Calculated properties

Compound & Case & Theory & Remark & Transition level above the valence band top at a hydrostatic volume change of -1.5% (-2/-3) [eV] & Transition level above the valence band top at a hydrostatic volume change of +1.5% (-2/-3) [eV] & Transition level above the valence band top at -2% biaxial strain in the (001) plane (-2/-3) [eV] & Transition level above the valence band top at +2% biaxial strain in the (001) plane (-2/-3) [eV] & Transition level above the valence band top at -1% strain under uniaxial stress along [100] (-2/-3) [eV] & Transition level above the valence band top at +1% strain under uniaxial stress along [100] (-2/-3) [eV] \\
\hline
monoclinic hafnium oxide & In atom occupying a Hf lattice site adjacent to a Ti atom occupying a Hf lattice site (In_Hf–Ti_Hf), lowest-energy configuration for each charge state & hybrid DFT (HSE06) & the pair may not be bound; the supercell may bias an open shell's anisotropy; its two charges lie on unlike sites or axes; not checked against measurements & 5.597 & 5.384 & 5.757 & 5.229 & 5.564 & 5.403 \\